amorphous InGaZnO4 cooled from the melt at 3 K/ps, O atom (bonded to 1 Ga and 3 Zn; 3.02 Å from the defect) at interstitial H (charge -1; as H on metal; nearest metals Zn at 1.6 Å, Zn at 1.9 Å, In at 2.5 Å, Zn at 2.7 Å and In at 2.8 Å)
functional: DFT-r2SCAN
remark: such values missed their lab check; a learned potential made the glass; usually not the lowest form at this charge; includes a lasting rearrangement of the glass
¹⁷O quadrupolar coupling constant C_Q: -3.07 MHz
electric field gradient asymmetry parameter: 0.60